Computed values

[SevenNet-l3i5 (machine-learned potential)] Mo2 Pd1 Si3 [Amm2, No. 38] (remark: doubtful: the cell is unstable against strain in DFT): G_VRH = 59.58 GPa, Hill-averaged Young's modulus = 160.9 GPa, Poisson's ratio ν_H in the Hill approximation = 0.350, isotropic aggregate V_P = 5.859 km/s, speed of sound (shear waves, polycrystal) = 2.814 km/s, elastic Debye temperature θ_D = 390.2 K